crystal & case & functional & remark & ⁴⁷Ti quadrupolar coupling constant [MHz] \\
\hline
rutile (titania) & gallium-for-titanium substitution adjacent to hydrogen at an interstitial site, charge -1, spin 1/2, about C1 symmetry, nucleus: Ti with 6 O at 1.86 to 2.05 Å, 2.88 Å from the atom with the most spin & r²SCAN on HSE06 geometries & not checked against measurements & 21.2 \\